Simulation summary

According to PBE, ZnCd₂S₂Te in Imm2, no. 44 has an electron band mass of 0.09 m_0.
At the PBEsol level, CdHgS2 in Pmn21 (remark: doubtful: the gap is so narrow that the bands may be inverted) shows an electron band mass of 0.04 m_0.
At the PBE level, HCdOCl in P6₃mc, no. 186 shows an electron band mass of 0.32 m_0.
At the r2SCAN+D4 level, ordered In₀.₇₅Al₀.₂₅P in Amm2, no. 38 shows an electron band mass of 0.11 m_0.
According to PBE, GaScCu₂O₄ in P3̄m1, no. 164 (superlattice period 1 + 1) has an electron band mass of 0.48 m_0.
At the r2SCAN level, ordered Hf₀.₅Zr₀.₅O₂ in Pc, no. 7 shows an electron band mass of 1.65 m_0.
According to GFN1-xTB (tight binding), MoWSe₂S₂ in P6̄m2, no. 187 (superlattice period 4 + 4) (remark: doubtful) has an electron band mass of 0.96 m_0.
At the PW91 level, AlB₂P₂As in I4̄m2, no. 119 (remark: doubtful) shows an electron band mass of 0.40 m_0.
According to RPBE+D3, HgZnCd₂Se₂Te₂ in Pc, no. 7 (superlattice period 2 + 2) (remark: doubtful: the gap is so narrow that the bands may be inverted) has an electron band mass of 0.03 m_0.
At the PBE level, InGaScN₃ in Pm, no. 6 (superlattice period 1 + 1) shows an electron band mass of 0.20 m_0.
According to r2SCAN, cubic LaAlO₃ has an electron band mass of 0.56 m_0.
According to r2SCAN, ordered In₀.₅Ga₀.₅S in Pmn2₁, no. 31 has an electron band mass of 0.28 m_0.